Calculated properties

monoclinic GeB₂F₈ in C2, #5
functional: r2SCAN+rVV10
vibrational free energy at 50 K: 80 meV per atom
vibrational free energy at 100 K: 77 meV per atom
vibrational free energy at 200 K: 65 meV per atom
vibrational free energy at 298 K: 46 meV per atom
vibrational free energy at 600 K: -46 meV per atom
vibrational free energy at 1000 K: -221 meV per atom

Pb3O(OH)2I2 in C2/m
functional: DFT-r2SCAN
vibrational free energy at 50 K: 81 meV per atom
vibrational free energy at 100 K: 74 meV per atom
vibrational free energy at 200 K: 50 meV per atom
vibrational free energy at 298 K: 17 meV per atom
vibrational free energy at 600 K: -121 meV per atom
vibrational free energy at 1000 K: -360 meV per atom

monoclinic SnAuAs in C2, #5, electron transport
functional: r2SCAN with spin–orbit coupling
remark: The undoped crystal's own electrons and holes change the coefficient by 10 μV/K or more up to 10¹⁹ per cm³ at 300 K, up to 10²⁰ at 600 K and up to 10²⁰ at 900 K, and the second set's often at heavier doping and lower temperature too. Those values hang on the gap, and on giving electrons and holes the same relaxation time. r2SCAN usually makes a gap too narrow. HSE06 gives these bands a gap of 0.14 eV
thermoelectric power (TEP) at 600 K with doping of 1e+18 per cubic centimetre: -51 μV K⁻¹
thermoelectric power (TEP) at 600 K with doping of 1e+19 per cubic centimetre: -96 μV K⁻¹
thermoelectric power (TEP) at 600 K with doping of 1e+20 per cubic centimetre: -188 μV K⁻¹
thermoelectric power (TEP) at 600 K with doping of 1e+21 per cubic centimetre: -78 μV K⁻¹

monoclinic PdPrKO₃ in C2/m, #12, T = 300 K
functional: DFT-r2SCAN
100 × F_cubic/F_harmonic at classical thermal displacements: 19
four-phonon scattering as a percentage of all scattering of heat-carrying phonons: 8
coherences' conductivity κ_C as a percentage of total lattice thermal conductivity: 7

spinel ZnY₂Se₄, electron transport
functional: HSE06 with spin–orbit coupling
thermoelectric power (TEP) at 600 K with doping of 1e+18 per cubic centimetre: -390 μV K⁻¹
thermoelectric power (TEP) at 600 K with doping of 1e+19 per cubic centimetre: -202 μV K⁻¹
thermoelectric power (TEP) at 600 K with doping of 1e+20 per cubic centimetre: -68 μV K⁻¹

orthorhombic Ni₃Zr₂P₃ in Pnma, #62
functional: DFT-PBEsol
electron-phonon coupling parameter λ_ep: 0.35
proportion of the total e-ph coupling strength λ carried by the three lowest-lying branches: 5 %
SC transition temperature (Tc): 0.13 K
T_c^aniso: 0.16 K
superconducting transition temperature from the McMillan formula: 0.15 K
superconducting transition temperature from the Allen–Dynes formula: 0.15 K

monoclinic RuNiLaSrO₆ in Pc, #7
functional: r2SCAN+U
avg. on-site spring constant k of Sr: 118 N/m
avg. on-site spring constant k of La: 158 N/m
avg. on-site spring constant k of Ni: 190 N/m
avg. on-site spring constant k of Ru: 571 N/m
avg. on-site spring constant k of O: 177 N/m

orthorhombic NiTaAs in Pnma, #62, p-type carriers
functional: r2SCAN with spin–orbit coupling
remark: The undoped crystal's own electrons and holes change the coefficient by 10 μV/K or more up to 10²¹ per cm³ at 300 K, up to 10²¹ at 600 K and up to 10²¹ at 900 K, and the second set's often at heavier doping and lower temperature too. Those values hang on the overlap, and on giving electrons and holes the same relaxation time. r2SCAN can close a real gap. HSE06 gives these bands no gap
thermoelectric power (TEP) at 900 K with doping of 1e+18 per cubic centimetre: 11 μV K⁻¹
thermoelectric power (TEP) at 900 K with doping of 1e+19 per cubic centimetre: 11 μV K⁻¹
thermoelectric power (TEP) at 900 K with doping of 1e+20 per cubic centimetre: 18 μV K⁻¹
thermoelectric power (TEP) at 900 K with doping of 1e+21 per cubic centimetre: 57 μV K⁻¹